When B1 Ga4 In1 Sb6 (P3m1) is calculated with LDA, the volume is 27 Å³/atom. We ran HSE06 on Be1 Mg1 Te4 Zn2 (P-42m) and found that its calculated smallest direct gap is 2.584 eV.